First-principles data

PBE gives zinc silicon nitride (P3m1, no. 156) (at 5 gigapascals) (remark: doubtful: it includes the strain energy of another functional's geometry) an enthalpy relative to the R3m phase of 13.27 meV/atom.
PET-OMat-S (machine-learned potential) gives tungsten disulfide (P-3m1, no. 164) (at 3 gigapascals) (remark: doubtful: it includes the strain energy of another functional's geometry) an enthalpy relative to the R3m phase of 271.0 meV/atom.
optB88-vdW gives NaTaS3 (C2/m, no. 12) (at 2 gigapascals) (remark: doubtful: it includes the strain energy of another functional's geometry) an enthalpy relative to the R3m phase of -175.6 meV/atom.
AM05+U predicts that Li2MnV3O8 (R3m) (at 2 GPa, started as R3) (remark: doubtful: it includes the strain energy of another functional's geometry) has an enthalpy relative to the R3m phase of 0.050 meV/atom.